DFT results

When a freestanding rutile-type TiO₂ (P42/mnm) nanosheet with (001) faces and a thickness of 10 cation layers (2×2 cell, with 4 HF taken up on each face per 84 Å² cell) is calculated with LDA on r2SCAN+rVV10 geometries (remark: not checked against measurements), the γ_surf (mean of both faces, relative to the crystal and free HF at 0 K) is -0.05 J m⁻² and the binding energy per adsorbed HF relative to the pristine film (negative for favorable binding) is -2.143 eV.

We ran r2SCAN on r2SCAN+rVV10 geometries on a free-standing (100) slab of polar orthorhombic (Pca21) Hf₀.₅Zr₀.₅O₂ with 6 cation layers (polar axis c, Hf and Zr in alternate planes, bare) (remark: not checked against measurements; it may have no barrier to the lower form; only metastable) and found that its γ_surf (mean of both faces) is 1.60 J m⁻², its energy with respect to the bulk monoclinic (P21/c) phase is 479.6 meV per cation and its difference in vacuum energy level, positively poled face minus negatively poled face is -0.20 eV.

When an unsupported ZnO(110) film (NaCl structure, Fm-3m, 10 cation layers) (2×2 cell, with 3 HF taken up on each face per 51 Å² cell) is calculated with one-shot HSE06 on r2SCAN+rVV10 orbitals and geometries (remark: not checked against measurements), the γ_surf (mean of both faces, relative to the crystal and free HF at 0 K) is -0.49 J m⁻², the total energy referenced to the bulk P63mc wurtzite crystal and isolated HF molecules (T = 0 K) is 178.8 meV per cation, the relative energy of the parent bulk structure with respect to wurtzite (P63mc) is 256.7 meV per cation and the binding energy per adsorbed HF relative to the pristine film (negative for favorable binding) is -2.264 eV.

When a (11-29) slab of Ti (P6₃/mmc) (unreconstructed, vicinal to (0001)) is calculated with RPBE on rescaled PBEsol geometries (remark: not checked against measurements), the γ_surf is 1.93 J m⁻². In the lab, Ti (phase not stated) shows a mean surface energy of 1.7 J/m² (high temperature, printed temperature unit doubtful).

When a vacuum-separated ZrO₂ (100) slab containing 8 cation planes and constructed from the tetragonal structure (space group P42/nmc) (indexed on a 3.6 × 3.6 × 5.2 Å cell, 2×1 cell, bare) is calculated with r2SCAN on r2SCAN+rVV10 geometries (remark: not checked against measurements; it may have no barrier to the lower form; only metastable), the γ_surf (mean of both faces) is 1.67 J m⁻², the energy with respect to the bulk monoclinic (P21/c) phase is 566.5 meV per cation and the vacuum-level difference ΔE_vac between the two sides (absolute value) is 1.35 eV.

When a (833) slab of W (Im-3m) (unreconstructed, vicinal to (211)) is calculated with RPBE on rescaled PBEsol geometries (remark: not checked against measurements), the γ_surf is 3.48 J m⁻². Experimentally, W (Im-3m) has a mean surface energy of 2.9 J/m² (crystal-vapour).

When a free-standing (112) film of 8 cation layers cut from tetragonal (P42/nmc) HfO2 (indexed on a 3.6 × 3.6 × 5.2 Å cell, with 1 × (3 O replaced by 2 N) on each face per 36 Å² cell) is calculated with one-shot HSE06 on r2SCAN+rVV10 orbitals and geometries (remark: not checked against measurements; it may have no barrier to the lower form; only metastable), the γ_surf (mean of both faces, relative to the crystal and free NH3 and H2O at 0 K) is 3.35 J m⁻².

When a (221) slab of Pt (Fm-3m) (unreconstructed, vicinal to (111)) is calculated with GGA-PBEsol (remark: not checked against measurements), the γ_surf is 2.01 J m⁻². As measured, Pt (Fm-3m) has a mean surface energy of 2.28 J/m² (solid at melting point).

We ran PBEsol on r2SCAN+rVV10 geometries on an isolated slab of 6 cation layers cut parallel to the (001) plane of β-Ga₂O₃ (space group C2/m) (indexed on a 12.2 × 3.0 × 5.8 Å cell, 2×1 cell, with 1 × (O replaced by 2 Cl) on each face per 37 Å² cell) (remark: not checked against measurements) and found that its γ_surf (mean of both faces, relative to the crystal and free HCl and H2O at 0 K) is 0.51 J m⁻², its energy relative to the bulk β (C2/m) phase and free HCl and H2O at 0 K is 98.0 meV per cation and its oxygen-to-chlorine substitution energy of the bare film per O replaced by 2 Cl (reactant HCl, byproduct H₂O, negative if favorable) is -2.120 eV.

When a free-standing fluorite-type CeO₂ (Fm-3m) nanosheet with (111) faces and 5 cation layers (with 3 HF taken up on each face per 51 Å² cell) is calculated with PBEsol on r2SCAN+rVV10 geometries (remark: not checked against measurements), the γ_surf (mean of both faces, relative to the crystal and free HF at 0 K) is -0.29 J m⁻², the film energy relative to the bulk cubic (fluorite, Fm-3m) phase and free HF molecules at 0 K is -92.2 meV per cation and the binding energy per adsorbed HF relative to the pristine film (negative for favorable binding) is -1.185 eV.

We ran r2SCAN+rVV10 on rescaled PBEsol geometries on a (110) slab of Ir (Fm-3m) (unreconstructed) (remark: not checked against measurements) and found that its γ_surf is 3.52 J m⁻².

We ran GGA-PBEsol on the (335) surface of TiN (Fm-3m) (unreconstructed, vicinal to Ti-ended (111), lowest-energy edge termination in PBEsol at midway chemical potentials, whose least coordinated atom is N with 3 neighbours, with 1.3 more N atoms per period than the crystal and its terraces would have) (remark: not checked against measurements) and found that its γ_surf (chemical potentials midway between the pure elements' limits) is 3.42 J m⁻².

We ran r2SCAN on r2SCAN+rVV10 geometries on free-standing GaN(110) film, zinc blende (F-43m), 10 cation layers (indexed on a 4.5 × 4.5 × 4.5 Å cell, 2×2 cell, with 3 HF taken up on each face per 57 Å² cell) (remark: not checked against measurements) and found that its γ_surf (mean of both faces, relative to the crystal and free HF at 0 K) is -0.16 J m⁻², its total energy referenced to the bulk P63mc wurtzite crystal and isolated HF molecules (T = 0 K) is -14.7 meV per cation, its relative energy of the parent bulk structure with respect to wurtzite (P63mc) is 13.8 meV per cation and its binding energy per adsorbed HF relative to the pristine film (negative for favorable binding) is -2.609 eV.

When the crystal surface cut parallel to the (5 -1 1) plane of Ni (Fm-3m) (unreconstructed, vicinal to (100)) is calculated with GGA-PBEsol (remark: not checked against measurements), the γ_surf is 2.75 J m⁻².

When a free-standing (110) film of 10 cation layers cut from rock salt (Fm-3m) AlN (2×2 cell, with 2 HF taken up on each face per 46 Å² cell) is calculated with r2SCAN on r2SCAN+rVV10 geometries (remark: not checked against measurements), the γ_surf (mean of both faces, relative to the crystal and free HF at 0 K) is 0.62 J m⁻², the total energy referenced to the bulk P63mc wurtzite crystal and isolated HF molecules (T = 0 K) is 419.4 meV per cation, the relative energy of the parent bulk structure with respect to wurtzite (P63mc) is 331.0 meV per cation and the binding energy per adsorbed HF relative to the pristine film (negative for favorable binding) is -4.203 eV.